Within HSE06@PBE, NaLiBi2O6 [R3, no. 146] is found to have a calculated E_gap of 1.58 eV.